Computed values

| Compound | Space group | Case | Theory | Remark | Result |
|---|---|---|---|---|---|
| β-Si3N4(0001) with 6.0 NH2/nm² and 6.0 NH/nm² | - | band of the wag of NH2 bonded to Hf and Si (mixed with the twist of NH2 bonded to Hf and Si; the higher in wavenumber of 2 such; one mode per cell) at the reacting site before the step N-HfCl(NH2)2* + NH3 → N-Hf(NH2)3* + HCl (earlier: HfCl4 binds at N-H and loses Cl as HCl, then NH3 replaces the grafted group's Cl with NH2, releasing HCl (twice)), cell covering 1.5 square nanometres | rev-vdW-DF2 | such values missed their lab check in r2SCAN+rVV10 | harmonic wavenumber 957 cm-1 |
| zinc-blende GaP | F-43m | interstitial H next to interstitial H, charge 0, D2d symmetry, local vibrational mode: the 3rd highest of 3, mainly a rattling of the whole H2 molecule | HSE06 at r2SCAN's lattice | - | harmonic wavenumber (64-site cell, one k-point) 671 cm-1 |
| α-cristobalite SiO2(101) with a single-silanol density of 4.9 nm⁻² | - | band of the O-H stretch of OH bonded to Si (one mode per cell) at the reacting site after the step O-H* + SiMe3(NMe2) → O-SiMe3* + HNMe2, cell covering 1.6 square nanometres | HSE06-D3(BJ) | such values missed their lab check in r2SCAN+rVV10; the product may have lower forms | harmonic wavenumber 3887 cm-1 |
| amorphous InGaZnO4 with 6.9 OH per nm² | - | gain peak (mostly the O-H stretch of weakly hydrogen-bonded OH bonded to Ga and W) in the infrared difference spectrum (after less before, reacting groups only, field normal to the surface, 20 cm-1 line width) of the step O-WF5* + H2O → O-WF4(OH)* + HF (earlier: WF6 binds at O-H and loses F as HF), 1.2 nm² cell | r2SCAN+rVV10 | such values missed their lab check in r2SCAN+rVV10; one small patch, and a learned potential made the glass; the product may have lower forms | harmonic wavenumber 3663 cm-1 |
| Ir(111), with a quarter layer of O in fcc hollows (2×2) | - | band of the C-H stretch of CH2 bonded to two C (the 3rd highest in wavenumber of 3 such; one mode per cell) at the reacting site after the step Ru(EtCp)2 → C14H17Ru* + H* (Ru(EtCp)2 dissociates at a C-H bond of an ethyl's CH3), 1.0 nm² cell | PBEsol | such values missed their lab check in r2SCAN+rVV10; the product may have lower forms | harmonic wavenumber 2736 cm-1 |
| one-third dissociated H2S monolayer on zinc-blende ZnS(110) (one molecule per surface Zn, fragments SH and H) | - | band of the rock of SH2 bonded to Zn (mixed with the wag of SH2 bonded to Zn; the higher in wavenumber of 2 such; one mode per cell) at the reacting site after the step S-H* + MoO2Cl2 → S-MoO2Cl* + HCl, cell covering 1.2 square nanometres | PBEsol | the product may have lower forms | harmonic wavenumber 685 cm-1 |
| hydroxylated m-HfO2(-111) with 2.3 terminal and 2.3 bridging OH groups per nm² | - | band of the Hf-O stretch of O bonded to two Hf and Ru (mixed with the skeletal bend at Hf bonded to six O; one mode per cell) at the reacting site after the step O-H* + Ru(EtCp)(dmpd) → O-Ru(EtCp)* + Hdmpd (dmpd = 2,4-dimethylpentadienyl), cell covering 1.3 square nanometres | PBEsol | such values missed their lab check in r2SCAN+rVV10; the product may have lower forms; less sure, as it couples to atoms that were held | harmonic wavenumber 641 cm-1 |
| Ge(100)-(2×1), with one OH and one H on each dimer, and every OH on the same side of the row | - | band of the antisymmetric Hf-N stretch of N bonded to two C and Hf (mixed with the N-C stretch of CH2 bonded to C and N; rock of CH3 bonded to N; one mode per cell) at the reacting site after the step O-H* + Hf(NEtMe)4 → O-Hf(NEtMe)3* + HNEtMe, 1.3 nm² cell | r2SCAN+rVV10 | the product may have lower forms | harmonic wavenumber 516 cm-1; harmonic wavenumber with D in place of H 459 cm-1 |